Calculations on ZnCoSr₂O₂Se₂ in P3m1, #156 with r2SCAN+rVV10 yield a maximum local spin moment of 2.490 Bohr magnetons.
Calculations on TaAl₂ intermetallic in P6₄22, #181 (constrained to the TaRu₂ lattice) with rev-vdW-DF2 yield a computed VBM–CBM gap of 0.00 eV.
With DFT-LDA, we obtain for C₆Al₂Cl₁₀N₂S₄ in P1̄, #2 (0.5 GPa) a computed direct band gap of 0.840 eV.
With TM, we obtain for beta-oxygen (O) (biaxially strained by +2% in the (0001) plane) a maximum local spin moment of 0.801 Bohr magnetons.
With r2SCAN0, we obtain for C₆H₁₆CoN₁₀O₈ in P1̄, #2 a computed VBM–CBM gap of 6.32 eV.
With r²SCAN, we obtain for ScMg₅ intermetallic in Cm, #8 (1 GPa) an average volume per atom of 22.4 Å3/atom.
With r²SCAN, we obtain for ilmenite SnCdO₃ (remark: doubtful) a reciprocal of the direction-averaged inverse hole effective mass of 2.669 m_e.
With r2SCAN+rVV10, we obtain for technetium copper fluoride (TcCuF₆) in R3̄, #148 (remark: doubtful: the average over energy may be far from the value at the Fermi level itself, and can even change the other way) a near-Fermi-level density of states (DOS, window half-width ≈ 0.2 eV) of 1.488 states/eV per atom.
Calculations on manganese germanide (Mn₃Ge) in Pm3̄m, #221 (applied [001]–[110] shear of +3%) with mBEEF yield a magnetic moment per atom of 1.77 μB/atom. Experimentally, unstrained Mn3Ge (D0_22, I4/mmm) has a saturation moment per atom of 0.23 μB (298 K, composition Mn3.4Ge).
Calculations on titanium hafnium molybdenum carbide (Ti₂HfMoC₄) in C2/m, #12 (biaxially strained by -0.75% in the (001) plane) with HSE yield a computed VBM–CBM gap of 0.00 eV.
Calculations on TiMnIrNi intermetallic in P4₂/mmc, #131 with GGA-PBEsol (remark: doubtful: it relaxed to a cell whose proportions differ from the given one's by over 8%) yield a magnetic moment per atom of 0.57 μB/atom.
Calculations on W₅Co intermetallic in Cmmm, #65 (-0.75% [100] uniaxial strain) with r²SCAN yield a near-Fermi-level density of states (DOS, window half-width ≈ 0.2 eV) of 0.518 states/eV per atom, a spin polarization around the Fermi energy of 6.93 % and a maximum local spin moment of 1.772 Bohr magnetons.
With PBEsol+DMFT, we obtain for PtNi₇ intermetallic in P6̄m2, #187 a largest paramagnetic-state d-shell local moment at long times of 0.459 Bohr magnetons, a maximum equal-time d-shell moment of 1.051 Bohr magnetons and a QP mass enhancement of 2.316.
With PET-OMat-S (machine-learned potential), we obtain for Co₄Pt₄Si₃Ge in Pm, #6 a min. optical phonon freq. at Γ (imag. as negative) of 57.92 cm⁻¹.
Calculations on SnMg₂SiAs₄ in I4̄, #82 (biaxially strained by +1% in the (100) plane) with HSE yield a lattice parameter c of 11.45 angstrom, a calculated density of 4.011 g/cm³, a mean distance to the closest neighbouring atom of 2.461 angstrom, a min. Mg–1NN distance of 2.608 angstrom, a distance from magnesium to the furthest atom in its first coordination sphere of 2.645 angstrom and a (100) out-of-plane strain of -1.051 %.
With GGA-PBEsol, we obtain for Sn5STe4 in R-3m (at 6 GPa) an average volume per atom of 26.7 Å3/atom.
With SG4, we obtain for NaVN2 in Fd-3m a B0 of 109 GPa.
With GGA-PBEsol, we obtain for barium nickel sulfide (BaNiS₃) in P6₃/mmc, #194 an enthalpy of formation of -1.00 eV per atom.
Calculations on epsilon-FeSi in P2₁3, #198 (+3% [110] uniaxial strain) with PET-MAD-S 1.6+D3(BJ) (machine-learned potential) yield an energy difference ΔE with respect to the unstrained lattice of 9.541 meV per atom and an applied uniaxial stress (σ > 0 for tension) of 9.534 GPa.
Calculations on NbV2Pb6 in C222 with revTPSS (remark: doubtful: it includes the strain energy of another functional's geometry) yield an enthalpy of formation of 0.44 eV per atom.
With SevenNet-l3i5 (machine-learned potential), we obtain for cesium potassium tin fluoride (CsKSnF₆) in P312, #149 an enthalpy of formation of -2.80 eV per atom.
With GGA-PBEsol, we obtain for SrPbMo2O8 in I-4 (-0.8% uniaxial strain along [001]) an average volume per atom of 14.5 Å3/atom.
Calculations on KAlTe2 in Cccm with SCAN+rVV10 yield an enthalpy of formation of -0.83 eV per atom.
Calculations on InNi₃Sn₃ intermetallic in Cm, #8 with HSE (remark: doubtful: it includes the strain energy of another functional's geometry) yield an enthalpy of formation of -0.25 eV per atom.